According to ωB97M-V/SMD//B3LYP-D4 with 12 explicit outer waters, the conversion of aqueous [Zn(H₂O)₆]²⁺ to [Zn(C₄H₄NO₂)(H₂O)₅]⁺ by uptake of C₄H₄NO₂⁻ and loss of H₂O (ligand, in any protonation state: succinimidate) (remark: this method missed its lab check; the method's mean absolute error on like measurements is 1.8 log units; a structure keeps a stray imaginary mode) has a log10 of the binding constant at 25 °C of 4.7 and a standard Gibbs energy of reaction at 25 °C of -26.6 kJ/mol. At the PBE0-D3(BJ)/SMD//B3LYP-D4 with no outer waters level, the reaction of [Ag(H₂O)₅]⁺ with C₃H₃N₂⁻ in water yielding dissolved [Ag(C₃H₄N₂)(OH)] plus 4 H₂O (ligand, in any protonation state: imidazole) (remark: the same calculation in ωB97M-V/SMD missed its lab check; the method's mean absolute error on like measurements is 8.8 log units; a structure keeps a stray imaginary mode) shows a log10 of the binding constant at 25 °C of 16.9. At the r2SCAN-D4/SMD//B3LYP-D4 with no outer waters level, the aqueous-phase reaction [Cu(NH₃)₄(H₂O)₂]²⁺ + NH₃ → [Cu(NH₃)₅]²⁺ + 2 H₂O (remark: the same calculation in ωB97M-V/SMD missed its lab check; the method's mean absolute error on like measurements is 8.8 log units) shows a log10 of the binding constant at 25 °C of 2.7. At the PBE0-D3(BJ)/SMD//B3LYP-D4 with no outer waters level, the formation of [Pt(C₅H₇O₂)(H₂O)₂]⁺ from [Pt(H₂O)₄]²⁺ and C₅H₇O₂⁻ with release of 2 H₂O in aqueous solution (ligand, in any protonation state: acetylacetonate) (remark: the same calculation in ωB97M-V/SMD missed its lab check; the method's mean absolute error on like measurements is 8.8 log units) shows a log10 of the binding constant at 25 °C of 29.9. At the r2SCAN-D4/SMD//B3LYP-D4 with 12 explicit outer waters level, the aqueous equilibrium [YF4(H2O)3]⁻ + F⁻ ⇌ [YF5(H2O)]²⁻ + 2 H2O (remark: the same calculation in ωB97M-V/SMD missed its lab check; the method's mean absolute error on like measurements is 1.9 log units) shows a log10 of the binding constant at 25 °C of -3.2. According to ωB97M-V/SMD//B3LYP-D4 with 12 explicit outer waters, [Co(H₂O)₆]³⁺ + C₆H₄N₃⁻ ⇌ [Co(C₆H₄N₃)(H₂O)₅]²⁺ + H₂O in water (ligand, in any protonation state: benzotriazole) (remark: this method missed its lab check; the method's mean absolute error on like measurements is 1.8 log units; a ligand is largely a radical, so the oxidation state is only formal; a species' energy may be somewhat high, as it was relaxed in another filling of its open shell) has a log10 of the binding constant at 25 °C of 4.6 and a standard Gibbs energy of reaction at 25 °C of -26.0 kJ/mol. According to ωB97M-V/SMD//B3LYP-D4 with no outer waters, the formation of [Co(C₆H₄O₂)₂]²⁻ from [Co(C₆H₄O₂)(H₂O)₄] and C₆H₄O₂²⁻ with release of 4 H₂O in aqueous solution (ligand, in any protonation state: catecholate) (remark: this method missed its lab check; the method's mean absolute error on like measurements is 8.1 log units) has a log10 of the binding constant at 25 °C of 21.2 and a standard Gibbs energy of reaction at 25 °C of -121.0 kJ/mol. At the ωB97M-V/C-PCM//B3LYP-D4 with no outer waters level, the complexation reaction [SbF₅(H₂O)] + F⁻ ⇌ [SbF₆]⁻ + H₂O in aqueous solution (remark: the same calculation in ωB97M-V/SMD missed its lab check) shows a log10 of the binding constant at 25 °C of 31.7.